{"formula": "CuAu-I ordered InGaAs2", "sg": "P-4m2", "case": "pair made of zinc incorporated on the gallium sublattice and tin incorporated on the indium sublattice, alternating In and Ga (001) planes (real alloy largely random), charge state 0", "xc": "r²SCAN", "remark": "such values missed their lab check; one k-point can split like atoms by about 0.3 eV", "initial-state shift in As 3d core-electron binding energy (ΔCEBE) from its perfect-crystal value, for a single atom 1.5 Å from the defect center [eV]": 0.09, "initial-state shift in As 3d core-electron binding energy (ΔCEBE) from its perfect-crystal value, for a single atom 3.2 Å from the defect center [eV]": -0.29, "initial-state As 3d core-level binding-energy shift relative to the perfect crystal (single atom 3.3 Å from the defect center, lower value of the 2 inequivalent sites at that distance) [eV]": -0.30, "initial-state ΔE_B(As 3d) w.r.t. perfect crystal (one atom at r = 3.3 Å from defect center, higher-valued of 2 site types at this r) [eV]": 0.34, "initial-state shift in As 3d core-electron binding energy (ΔCEBE) from its perfect-crystal value, for a single atom 3.4 Å from the defect center [eV]": 0.35, "initial-state shift in As 3d core-electron binding energy (ΔCEBE) from its perfect-crystal value, for a single atom 4.3 Å from the defect center [eV]": -0.30}
{"formula": "zinc-blende GaAs", "sg": "F-43m", "case": "Ga on As's site next to interstitial Li, charge -1", "xc": "r²SCAN", "remark": "such values missed their lab check; one k-point can split like atoms by about 0.3 eV", "initial-state contribution to the As 3d XPS binding-energy shift from the pristine crystal, averaged over 3 atoms 3.2 Å from the defect centre [eV]": -0.20, "initial-state shift in As 3d core-electron binding energy (ΔCEBE) from its perfect-crystal value, for a single atom 4.2 Å from the defect center [eV]": -0.31, "initial-state contribution to the As 3d XPS binding-energy shift from the pristine crystal, averaged over 3 atoms 5.0 Å from the defect centre [eV]": -0.34}